1. BaSe (#194): r2SCAN compression modulus 37 GPa [lab value: BaSe (Fm-3m): bulk modulus = 39.6 GPa (298 K, isothermal)]
2. NiMoSb2 (#194): r2SCAN compression modulus 135 GPa
3. CrIrZn4 (#12): r2SCAN (remark: not the ground state) compression modulus 145 GPa
4. Co2Pd3Pt3 (#69): MACE-MPA-0 (machine-learned potential) (remark: not the ground state) compression modulus 201 GPa
5. Cd2InBiO6 (R3): SevenNet-0 (machine-learned potential) compression modulus 125 GPa
6. Nb2V2Si3 (#12): MACE-MPA-0 (machine-learned potential) compression modulus 155 GPa
7. SiP4Se7 (#164): r²SCAN+rVV10 compression modulus 45 GPa
8. AgTlTe2 (#122): r2SCAN compression modulus 38 GPa